Compound  Case  Method  Remark  ¹¹⁵In NQCC (C_Q) [MHz]  η (EFG)
amorphous In-Ga-O with In:Ga = 2:1  In atom (neighbours O at 2.08, 2.14, 2.17, 2.17, 2.24 and 2.29 Å; nearest metal Ga at 3.23 Å; 2.13 Å from the defect) at an O vacancy (charge +2; the missing O was bonded to 3 In; nearest metals In at 1.8 Å, In at 2.1 Å, In at 2.5 Å, In at 3.3 Å and Ga at 3.3 Å)  LAK on r²SCAN geometries  such values missed their lab check, which had only other elements; a learned potential made the glass; includes a lasting rearrangement of the glass  -175  0.27